strontium calcium palladium germanide SrCaPd5Ge2 (P4/mmm)
functional: r²SCAN
interband ε2 at 3 eV: 7.3
interband ε2 at 5 eV: 5.6

WCrPt6 intermetallic (P4/mmm)
functional: r²SCAN
interband ε2 at 0.5 eV: 74
interband ε2 at 0.75 eV: 72
interband ε2 at 1 eV: 81
interband ε2 at 1.25 eV: 50
interband ε2 at 1.5 eV: 37
interband ε2 at 2 eV: 30

Ti3Co2Pt (P4/mmm)
functional: r²SCAN
interband ε2 at 0.5 eV: 55
interband ε2 at 0.75 eV: 38
interband ε2 at 1 eV: 24
interband ε2 at 1.25 eV: 19
interband ε2 at 1.5 eV: 15
interband ε2 at 2 eV: 17

lanthanum antimonide La3Sb (Pm-3m)
functional: r2SCAN+rVV10
interband ε2 at 0.5 eV: 83
interband ε2 at 0.75 eV: 63
interband ε2 at 1 eV: 51
interband ε2 at 1.25 eV: 31
interband ε2 at 1.5 eV: 18
interband ε2 at 2 eV: 14

NiIr2Sn4 intermetallic (R-3m)
functional: r²SCAN
interband ε2 at 0.5 eV: 52
interband ε2 at 0.75 eV: 48
interband ε2 at 1 eV: 36
interband ε2 at 1.25 eV: 23
interband ε2 at 1.5 eV: 17
interband ε2 at 2 eV: 16

BaRh2Ga9 intermetallic (P6/mmm)
functional: r²SCAN
interband ε2 at 3 eV: 15
interband ε2 at 5 eV: 7.7

yttrium zirconium silicide YZr2Si2 (P4/mbm)
functional: r²SCAN
interband ε2 at 3 eV: 15
interband ε2 at 5 eV: 11

Sr2AgIn4Ga3 intermetallic (P-4m2)
functional: r²SCAN
interband ε2 at 3 eV: 17
interband ε2 at 5 eV: 4.4

Ag2Ga2Sn (P4/mbm)
functional: r²SCAN
interband ε2 at 0.5 eV: 163
interband ε2 at 0.75 eV: 131
interband ε2 at 1 eV: 84
interband ε2 at 1.25 eV: 55
interband ε2 at 1.5 eV: 33
interband ε2 at 2 eV: 15

cesium rubidium silver bromide Cs2RbAg2Br7 (I4/mmm)
functional: r2SCAN+rVV10
interband ε2 at 3 eV: 0.10
interband ε2 at 5 eV: 0.68

Pt2PdIn intermetallic (P2_1/m)
functional: r²SCAN
interband ε2 at 3 eV: 11
interband ε2 at 5 eV: 6.1

IrGaAl4 (I41/amd)
functional: r²SCAN
interband ε2 at 3 eV: 19
interband ε2 at 5 eV: 7.9

zirconium titanium carbide ZrTi2C2 (R-3m)
functional: r²SCAN
interband ε2 at 0.5 eV: 31
interband ε2 at 0.75 eV: 42
interband ε2 at 1 eV: 20
interband ε2 at 1.25 eV: 19
interband ε2 at 1.5 eV: 20
interband ε2 at 2 eV: 15

yttrium scandium indium oxide YSc2InO (P4/mmm)
functional: r²SCAN
interband ε2 at 0.5 eV: 2.3
interband ε2 at 0.75 eV: 16
interband ε2 at 1 eV: 16
interband ε2 at 1.25 eV: 18
interband ε2 at 1.5 eV: 24
interband ε2 at 2 eV: 19

Y4Pt5Zn (C2/m)
functional: r²SCAN
interband ε2 at 3 eV: 13
interband ε2 at 5 eV: 7.3

VMnIr6 intermetallic (P4/mmm)
functional: r²SCAN
interband ε2 at 0.5 eV: 103
interband ε2 at 0.75 eV: 66
interband ε2 at 1 eV: 51
interband ε2 at 1.25 eV: 51
interband ε2 at 1.5 eV: 50
interband ε2 at 2 eV: 46

Sr2Pt2Ga3Sn intermetallic (Cm)
functional: r²SCAN
interband ε2 at 3 eV: 10
interband ε2 at 5 eV: 6.1

Y3Cu3Si (C2/m)
functional: r²SCAN
interband ε2 at 0.5 eV: 71
interband ε2 at 0.75 eV: 44
interband ε2 at 1 eV: 33
interband ε2 at 1.25 eV: 28
interband ε2 at 1.5 eV: 22
interband ε2 at 2 eV: 14

YSc2Ga6 intermetallic (P6/mmm)
functional: r²SCAN
interband ε2 at 3 eV: 17
interband ε2 at 5 eV: 9.5

hafnium aluminum germanide Hf4AlGe (P4/mcc)
functional: r²SCAN
interband ε2 at 0.5 eV: 47
interband ε2 at 0.75 eV: 29
interband ε2 at 1 eV: 26
interband ε2 at 1.25 eV: 24
interband ε2 at 1.5 eV: 18
interband ε2 at 2 eV: 14

MgGaAlGe (R3m)
functional: r²SCAN
interband ε2 at 3 eV: 29
interband ε2 at 5 eV: 5.6

platinum rhodium antimonide Pt2RhSb (Cmmm)
functional: r²SCAN
interband ε2 at 3 eV: 23
interband ε2 at 5 eV: 10

lutetium nickel germanide LuNiGe2 (Cmcm)
functional: r²SCAN
interband ε2 at 3 eV: 14
interband ε2 at 5 eV: 12

BaAgZn intermetallic (P6_3/mmc)
functional: r²SCAN
interband ε2 at 0.5 eV: 36
interband ε2 at 0.75 eV: 38
interband ε2 at 1 eV: 38
interband ε2 at 1.25 eV: 20
interband ε2 at 1.5 eV: 14
interband ε2 at 2 eV: 9.0